Calculated properties

formula & symmetry & system & functional & bond length H-Ta (at the defect) [Å] \\
\hline
HfO2 & Pca21 & Ta on Hf's site next to interstitial H, charge -1, C1 symmetry & RPBE at r²SCAN's lattice & 1.827 \\